{"compound": "monoclinic ZrO2", "space_group": "P21/c", "system": "F on O's site next to N on O's site, charge -1, spin 1/2, on the O site with 4 Zr at a mean 2.21 Å and the O site with 3 Zr at a mean 2.09 Å, about C1 symmetry, nucleus: Zr with 7 O at 2.08 to 2.26 Å, 3.24 Å from the atom with the most spin", "method": "HSE06", "remark": "hardly checked against measurements for such a metal; much of the isotropic part may be the PAW potential's error; the isotropic part is numerically unsure by about 3 MHz; the orbital term is left out, and may be large; the isotropic part lacks core polarization", "zirconium-91 principal hyperfine coupling (smallest in magnitude) [MHz]": 19.0, "zirconium-91 principal hyperfine coupling (intermediate in magnitude) [MHz]": 38.0, "A(⁹¹Zr) principal value (largest in magnitude) [MHz]": 42.5}